1. palladium silicide (Pd$_{2}$Si) [P-62m, no. 189], B$_\text{i}$ center, alternative low site, B in a 6 Pd + 2 Si environment, host Si displaced, 1.06 Å from the nearest perfect-lattice Si site: DFT-r2SCAN smallest ħω of the three localized B modes in a rigid host lattice 33 meV, intermediate ħω of the three localized B modes in a rigid host lattice 50 meV, highest vibrational mode energy ħω of B (host atoms fixed) 50 meV
2. vanadium (V) [Im-3m, no. 229], B–vacancy complex, B coordinated by 14 V: DFT-r2SCAN (remark: run without spin, though r2SCAN would give the crystal moments) smallest ħω of the three localized B modes in a rigid host lattice 34 meV, intermediate ħω of the three localized B modes in a rigid host lattice 34 meV, highest vibrational mode energy ħω of B (host atoms fixed) 34 meV
3. dimolybdenum carbide (Mo$_{2}$C) [Pbcn, no. 60], boron interstitial migration, rate-limiting saddle for diffusion confined to the (010) plane, B bonded to 1 C, with host C atoms pushed off their ideal sites: DFT-r2SCAN smallest ħω of the three localized B modes in a rigid host lattice 73 meV, intermediate ħω of the three localized B modes in a rigid host lattice 78 meV, highest vibrational mode energy ħω of B (host atoms fixed) 88 meV
4. niobium trialuminide (NbAl$_{3}$) [I4/mmm, no. 139], boron interstitial migration, rate-limiting transition state for 3D diffusion, B with 3 Al and 1 Nb neighbors: DFT-r2SCAN energy ħω of the lower of the two B modes transverse to the diffusion path (frozen lattice) 56 meV, higher B vibrational frequency ħω normal to the jump path in a rigid host lattice 112 meV